We ran HSE06 with spin-orbit coupling on K2PtBr6 (space group I4/m) and found that its minimum direct gap minus fundamental gap from HSE06 with spin-orbit coupling is 0.11 eV and its decrease in the HSE06 bandgap on including SOC is 0.08 eV. We ran HSE06 with spin-orbit coupling on CuSi4P3 (space group Amm2) and found that its minimum direct gap minus fundamental gap from HSE06 with spin-orbit coupling is 0.00 eV and its decrease in the HSE06 bandgap on including SOC is 0.00 eV. We ran HSE06 with spin-orbit coupling on RbCa2InBr6 (space group Amm2) and found that its minimum direct gap minus fundamental gap from HSE06 with spin-orbit coupling is 0.17 eV and its decrease in the HSE06 bandgap on including SOC is 0.04 eV. When alpha-Bi2Te3 is calculated with HSE06 with spin-orbit coupling, the minimum direct gap minus fundamental gap from HSE06 with spin-orbit coupling is 0.11 eV and the decrease in the HSE06 bandgap on including SOC is 0.77 eV. We ran HSE06 with spin-orbit coupling on SrCaBiH (space group P4/nmm) and found that its minimum direct gap minus fundamental gap from HSE06 with spin-orbit coupling is 0.53 eV and its decrease in the HSE06 bandgap on including SOC is 0.38 eV. When wurtzite ZnTe (space group P63mc) is calculated with HSE06 with spin-orbit coupling, the minimum direct gap minus fundamental gap from HSE06 with spin-orbit coupling is 0.00 eV and the decrease in the HSE06 bandgap on including SOC is 0.31 eV. When Cs2AlH3 (space group P6_3mc) is calculated with HSE06 with spin-orbit coupling, the minimum direct gap minus fundamental gap from HSE06 with spin-orbit coupling is 0.00 eV and the decrease in the HSE06 bandgap on including SOC is 0.00 eV. We ran HSE06 with spin-orbit coupling on ZnIn2SnN4 (space group P-42m) and found that its minimum direct gap minus fundamental gap from HSE06 with spin-orbit coupling is 0.00 eV and its decrease in the HSE06 bandgap on including SOC is 0.00 eV. When ZnIn2Te4 (space group Fd-3m) is calculated with HSE06 with spin-orbit coupling, the minimum direct gap minus fundamental gap from HSE06 with spin-orbit coupling is 0.09 eV and the decrease in the HSE06 bandgap on including SOC is 0.32 eV. We ran HSE06 with spin-orbit coupling on KBiTi2O6 (space group I4mm) and found that its minimum direct gap minus fundamental gap from HSE06 with spin-orbit coupling is 0.08 eV and its decrease in the HSE06 bandgap on including SOC is 0.37 eV. When CuTaS2 (space group R3m) is calculated with HSE06 with spin-orbit coupling, the minimum direct gap minus fundamental gap from HSE06 with spin-orbit coupling is 1.12 eV and the decrease in the HSE06 bandgap on including SOC is 0.06 eV. We ran HSE06 with spin-orbit coupling on RbKAu2Te2 (space group Pmma) and found that its minimum direct gap minus fundamental gap from HSE06 with spin-orbit coupling is 0.00 eV and its decrease in the HSE06 bandgap on including SOC is 0.12 eV. When Cs2ZnSn (space group Cmcm) is calculated with HSE06 with spin-orbit coupling, the minimum direct gap minus fundamental gap from HSE06 with spin-orbit coupling is 0.00 eV and the decrease in the HSE06 bandgap on including SOC is 0.00 eV. When CdInAsS (space group R3m) is calculated with HSE06 with spin-orbit coupling, the minimum direct gap minus fundamental gap from HSE06 with spin-orbit coupling is 0.00 eV and the decrease in the HSE06 bandgap on including SOC is 0.13 eV. We ran HSE06 with spin-orbit coupling on PbAl2S4 (space group Cccm) and found that its minimum direct gap minus fundamental gap from HSE06 with spin-orbit coupling is 0.00 eV and its decrease in the HSE06 bandgap on including SOC is 0.60 eV. We ran HSE06 with spin-orbit coupling on monoclinic K2SnBr6 and found that its minimum direct gap minus fundamental gap from HSE06 with spin-orbit coupling is 0.00 eV and its decrease in the HSE06 bandgap on including SOC is 0.08 eV.